First-principles data

compound & system & functional & remark & molecular adsorption energy (negative if bound) [eV] \\
\hline
bare Cu(111) & bis(ethylcyclopentadienyl)ruthenium adsorbed on a full inhibitor layer of p-toluidine (bound by toluidine → C7H8N* + ½ H2; 4.0 per nm²), 1.48 nm² cell & r²SCAN+rVV10 & not checked against measurements & -0.63 \\